Simulation summary

Tl3Y2NpS6 [C2/m] by r2SCAN+rVV10 shifted to the HSE06 gap -> RI (λ = 589 nm, ⊥ ab plane) 2.74, real part of the refractive index at 589 nm with the electric field 30° off the b axis 2.86, refractive index n at 30° from [100] (λ = 589 nm) 2.87
CuScSrTe<sub>3</sub> [P2<sub>1</sub>/m] by r2SCAN+rVV10 shifted to the HSE06 gap -> refractive index n at 37° from [100] (λ = 589 nm) 3.22, b-axis refractive index at 589 nm 3.77, refractive index at 589 nm at 51° to the c axis 4.19